An ordered monolayer of the phosphonic acid C11H25O4P (R-PO(OH)2 → RPO3H* + ½ H2, R = 11-hydroxyundecyl) on pristine Ni(111) (3.21 molecules per nm², 1 per cell) was studied in r2SCAN+rVV10 on rev-vdW-DF2 geometries (remark: this kind of calculation missed its lab check; such changes were mostly too negative), where its work function shift ΔΦ on coating equals -1.09 eV. Within rev-vdW-DF2, an ordered monolayer of the amine C10H6F17N (R-NH2 → RNH2*, R = 1H,1H,2H,2H-perfluorodecyl) on pristine Pt(111) (3 molecules per nm², 1 per cell) (remark: this kind of calculation missed its lab check; such changes were mostly too negative) is found to have a work function shift ΔΦ on coating of -1.34 eV. Within optB88-vdW on rev-vdW-DF2 geometries, an ordered monolayer of the thiol C11H22S (R-SH → RS* + H*, R = undec-10-enyl, H* on a surface anion) on clean monoclinic ZrO₂(1̄11) (4.51 molecules per nm², 2 per cell) (remark: this kind of calculation missed its lab check; such changes were mostly too negative; protons moved, so the layer isn't quite the equation's product) is found to have a Φ_coated − Φ_uncoated (step in E_vac at zero band bending) of -0.35 eV. An ordered monolayer of the alkyne C14H26 (R-C≡CH → RCC* + ½ H2, R = dodecyl) on pristine Al(111) (4.84 molecules per nm², 1 per cell) was studied in optB88-vdW on rev-vdW-DF2 geometries (remark: this kind of calculation missed its lab check; such changes were mostly too negative; noisy by about 0.05 eV; a thicker slab binds a little more weakly), where its work function shift ΔΦ on coating equals -1.38 eV. An ordered monolayer of the phosphonic acid C12H27O3P (R-PO(OH)2 → RPO3H* + H*, R = dodecyl, H* on a surface anion) on bare tetragonal SrTiO3(001), TiO2-ended (4.95 molecules per nm², 3 per cell) was studied in r2SCAN+rVV10 on rev-vdW-DF2 geometries (remark: this kind of calculation missed its lab check; such changes were mostly too negative; a proton has passed between the heads, so the equation gives their average form), where its Φ_coated − Φ_uncoated (step in E_vac at zero band bending) equals -0.65 eV.